Calculated properties

Q: What does ωB97M-V//ωB97X-D3(BJ) give for gas-phase fragmentation of the LiCl⁻ anion to Li⁻ and atomic Cl (remark: not checked against measurements)?
A: The dissociation energy at 0 K is 4.80 eV.